{"formula": "ZnBeO₂", "sg": "I4̄2d, No. 122", "xc": "an optimally tuned hybrid (PBE-based)", "tuned share of exact exchange at short range [%]": 30.4, "spread of the Wannier function that it's tuned on [Å²]": 0.93}
{"formula": "Cs₃Ni₂F₇", "sg": "I4/mmm, No. 139", "xc": "r²SCAN+U", "formation energy [eV/atom]": -2.66}
{"formula": "CuPt-ordered InGaP₂", "sg": "R3m, No. 160", "xc": "HSEsol", "volume [Å³/atom]": 22.4}
{"formula": "Ba₄PdO₆", "sg": "R3̄c, No. 167", "case": "temperature: 300", "xc": "HSE06 hybrid DFT", "lattice thermal conductivity in its best direction at 300 K by the Boltzmann equation in HSE06 [W/(m K)]": 3.08, "mean lattice thermal conductivity with one isotope of each element at 300 K by the Boltzmann equation in HSE06 [W/(m K)]": 2.69, "share of the heat-carrying phonons' scattering that is by four-phonon collisions at 300 K by the Boltzmann equation in HSE06 [%]": 5.9, "free path beyond which half of the heat is carried at 300 K by the Boltzmann equation in HSE06 [nm]": 17.1, "lattice thermal conductivity along a at 300 K by the Boltzmann equation in HSE06 [W/(m K)]": 2.48, "lattice thermal conductivity along b at 300 K by the Boltzmann equation in HSE06 [W/(m K)]": 2.48}
{"formula": "Tm-123 (Ba₂TmCu₃O₇)", "xc": "r2SCAN meta-GGA", "width of the hyperbolic range of photon energy [eV]": 0.33, "chroma C*": 6, "lightness L*": 51.2, "redness a*": 5, "yellowness b*": 3, "least plasma energy over polarisations [eV]": 0.65}
{"formula": "Ba₃Pd₂Au₃", "sg": "P6̄2m, No. 189", "xc": "r2SCAN meta-GGA", "mean ε2 of the transitions between bands from 800 to 2500 nm": 16.3, "mean absorption of a small sphere in water from 700 to 1350 nm [μm² per μm³]": 8.7, "mean absorption of a small sphere in water from 400 to 700 nm [μm² per μm³]": 22.1}
{"formula": "MgHfN2", "sg": "I41/amd", "xc": "r²SCAN with independent particles and HSE06's gap", "spread of the onset of absorption between polarisations [eV]": 0.16, "electronic permittivity by independent particles": 6.87, "limiting solar efficiency of a film 500 nm thick [%]": 3.2, "absorption coefficient at 589 nm [per μm]": 0.01}
{"formula": "In₃Se₂", "sg": "R3̄m, No. 166", "case": "(011̄5) surface", "xc": "r²SCAN+rVV10", "surface energy [J/m2]": 0.39}
{"formula": "RhPd₃", "sg": "I4/mmm, No. 139", "xc": "r2SCAN meta-GGA", "formation energy [eV/atom]": 0.06}
{"formula": "Al5As3Se2S", "sg": "Pmm2", "case": "carriers: both", "xc": "a model fitted to full electron-phonon transport (PBEsol, on bands fitted to HSE06's)", "best power factor with electrons, as a mean over directions, by a model fitted to full matrix elements [μW/(cm K²)]": 12}
{"formula": "Hg₂ZnSe₃", "sg": "Imm2, No. 44", "case": "temperature: 300", "xc": "Boltzmann equation in the hybrid HSE06", "remark": "k-mesh untested", "mean lattice thermal conductivity at 300 K by the Boltzmann equation in HSE06 [W/(m K)]": 1.26, "lattice thermal conductivity in its worst direction at 300 K by the Boltzmann equation in HSE06 [W/(m K)]": 1.06, "ratio of the best direction's lattice thermal conductivity to the worst's at 300 K by the Boltzmann equation in HSE06": 1.43}
{"formula": "InGeSe₃", "sg": "R3̄, No. 148", "case": "temperature: 600, bands: hse06, carriers: electrons, doping: 19", "xc": "strained cells' levels (r²SCAN, without spin-orbit coupling)", "electrons' deformation potential [eV]": 4.6}
{"formula": "CsGaS₂-mC16", "xc": "DD-r²SCANH with spin-orbit coupling", "theoretical band gap [eV]": 5.48}
{"formula": "La₄N₃F", "sg": "Pm3̄m, No. 221", "xc": "DFT (PBEsol)", "phonon-limited resistivity at 300 K along the best direction [μΩ cm]": 36.66, "ratio of the highest to the lowest resistivity by direction": 1.00, "phonon-limited resistivity at 77 K by Ziman's formula [μΩ cm]": 4.06, "rise of the phonon-limited resistivity with temperature at 300 K [% per K]": 0.389, "Drude lifetime of the electrons at 300 K [fs]": 6.6, "plasma energy in PBEsol [eV]": 4.49}
{"formula": "RbLiZnO2", "sg": "I-4m2", "xc": "r2SCAN meta-GGA", "electronic permittivity by r2SCAN": 3.27}
{"formula": "Hg₃ZnTe₄", "sg": "I4̄2m, No. 121", "case": "temperature: 300", "xc": "HSE06 hybrid DFT", "remark": "k-mesh untested", "lattice thermal conductivity in its best direction at 300 K by the Boltzmann equation in HSE06 [W/(m K)]": 1.02, "mean lattice thermal conductivity with one isotope of each element at 300 K by the Boltzmann equation in HSE06 [W/(m K)]": 1.02, "lattice thermal conductivity along a at 300 K by the Boltzmann equation in HSE06 [W/(m K)]": 1.01, "lattice thermal conductivity along b at 300 K by the Boltzmann equation in HSE06 [W/(m K)]": 1.01, "lattice thermal conductivity along c at 300 K by the Boltzmann equation in HSE06 [W/(m K)]": 1.02}